Simulation summary

pristine Ta(110), ordered monolayer of the carboxylic acid C9H18O2 (R-COOH → RCOO* + ½ H2, R = octyl), 2-molecule cell, 3.72 molecules/nm² by rev-vdW-DF2 (remark: not checked against measurements) -> work function of the uncoated surface 4.99 eV